DFT results

Compound	Symmetry	System	Theory	Effective mass of electrons [mₑ]
trigonal AlGa$_3$In$_2$N$_6$	P31m	+3% [1$\bar{1}$00] uniaxial strain	LDA	0.14